Simulation summary

Cu4WSe5 [P-1] was studied in r2SCAN+rVV10, where its mass per unit volume equals 6.58 g/cm^3, its energy above the lowest-energy combination of other phases equals 39 meV/atom, its cohesive energy (E_coh) equals 4.12 eV per atom and its total DOS at the Fermi energy equals 0.04 per eV per atom.